{"compound": "KCu4As2", "space_group": "#166", "method": "r2SCAN", "G-modulus [GPa]": 22, "E [GPa]": 59}
{"compound": "Pb3FeSn12Te16", "space_group": "R3m", "method": "r2SCAN+rVV10", "G-modulus [GPa]": 21, "E [GPa]": 53}
{"compound": "Al2SeS2", "space_group": "Cc", "method": "r2SCAN+rVV10", "G-modulus [GPa]": 26, "E [GPa]": 63}
{"compound": "LaNi4Ga6", "space_group": "#187", "method": "r2SCAN", "G-modulus [GPa]": 54, "E [GPa]": 141}
{"compound": "RbMn4O8", "space_group": "#12", "method": "r2SCAN", "G-modulus [GPa]": 63, "E [GPa]": 167}
{"compound": "Nb3Ru5B2", "space_group": "P4/mbm", "method": "r2SCAN", "G-modulus [GPa]": 159, "E [GPa]": 402}
{"compound": "Zr4Co", "space_group": "#139", "method": "r2SCAN", "G-modulus [GPa]": 47, "E [GPa]": 123}
{"compound": "hcp Al", "space_group": "#194", "method": "r2SCAN", "G-modulus [GPa]": 29, "E [GPa]": 80, "measured": "Al (Fm-3m): shear modulus = 25.5 GPa (293 K, 99.99% purity); Al (fcc, Fm-3m): Young's modulus = 70 GPa"}
{"compound": "BaAg3Cd2", "space_group": "#65", "method": "r2SCAN", "G-modulus [GPa]": 21, "E [GPa]": 55}
{"compound": "LaNiRuB2", "space_group": "#119", "method": "r2SCAN", "G-modulus [GPa]": 76, "E [GPa]": 192}
{"compound": "AgGe2Te3", "space_group": "#2", "method": "r2SCAN+rVV10", "G-modulus [GPa]": 7, "E [GPa]": 20}
{"compound": "SrRuSi", "space_group": "#129", "method": "r2SCAN", "G-modulus [GPa]": 29, "E [GPa]": 67}
{"compound": "MgB2C2", "space_group": "#58", "method": "r2SCAN+rVV10", "G-modulus [GPa]": 129, "E [GPa]": 301}
{"compound": "Ba2DyCu2CoO7", "space_group": "#47", "method": "r2SCAN", "G-modulus [GPa]": 62, "E [GPa]": 158}
{"compound": "monoclinic FeAsO4", "method": "r2SCAN+U", "G-modulus [GPa]": 41, "E [GPa]": 105}
{"compound": "ThIr2Si2", "space_group": "P4/nmm", "method": "r2SCAN", "G-modulus [GPa]": 92, "E [GPa]": 240}